SrYIr4 [F-43m], neutral iridium antisite on the yttrium site, 24-atom cell, μi = μi(pure element) | HSE (remark: doubtful: it includes the strain energy of another functional's geometry) | formation energy: 4.9 eV
K2NaInP2 [C2/c], neutral phosphorus self-interstitial, 24-atom cell, μi = μi(pure element) | LDA (remark: doubtful: it includes the strain energy of another functional's geometry) | formation energy: 0.8 eV
Sc4AsSb3 [Cmmm], neutral H interstitial, 32-atom cell, from the pure elements | r2SCAN+D3(BJ)-ATM | formation energy: 1.0 eV
Ba5Ag2Sn [Fmmm], neutral Sn vacancy, 32-atom cell, from the pure elements | GGA-PBEsol | formation energy: 2.1 eV
KCuH2 [C2/m], neutral K vacancy, 32-atom cell, from the pure elements | r2SCAN+D3(BJ)-ATM | formation energy: 2.0 eV
ordered Sn0.125Ge0.875Te [Pm], neutral tellurium vacancy (site 3 of 6), 32-atom cell, μi = μi(pure element) | PET-OMAD-S (machine-learned potential) | formation energy: 1.8 eV
Zr3TaS8 [R-3m], neutral S vacancy (next to 1 Ta and 2 Zr), 24-atom cell, from the pure elements | r2SCAN+D3(BJ) | formation energy: 4.1 eV
Ti6PtSn [Pm-3], neutral platinum vacancy, 32-atom cell, μi = μi(pure element) | rev-vdW-DF2 (remark: doubtful: it includes the strain energy of another functional's geometry) | formation energy: 5.4 eV
Sc3Rh4Ga [R-3m], neutral gallium vacancy, 32-atom cell, μi = μi(pure element) | r²SCAN | formation energy: 3.1 eV
Sr3HfAl2O9 [P-3m1], neutral strontium vacancy (site 2 of 2), 45-atom cell, μi = μi(pure element) | GGA-PBEsol | formation energy: 9.1 eV
Cs2KRhF6 [Fm-3m], neutral Cs-on-K antisite, 40-atom cell, from the pure elements | r2SCAN+D3(BJ)-ATM | formation energy: 1.2 eV
Hf3Ti2Se9Te [P3m1], neutral Te-on-Ti antisite (next to 6 Se), 45-atom cell, from the pure elements | HSE06+D3(BJ) (remark: doubtful: it includes the strain energy of another functional's geometry) | formation energy: 3.6 eV
zirconium monogermanide (ZrGe) [Cmcm], neutral carbon in an interstitial position, supercell size: 24 atoms, chemical potential limit: Zr-rich | MACE-MPA-0 (machine-learned potential) | formation energy: 1.8 eV
V6Al2C [Immm], neutral aluminum vacancy, 36-atom cell, μi = μi(pure element) | r²SCAN | formation energy: 3.9 eV
CsNaHgTe2 [I-4m2], neutral tellurium antisite on the mercury site, 45-atom cell, μi = μi(pure element) | GGA-PBEsol | formation energy: 1.1 eV
LaYAuSi3 [Fmmm], neutral silicon antisite on the gold site, 24-atom cell, μi = μi(pure element) | r²SCAN (remark: doubtful) | formation energy: 1.4 eV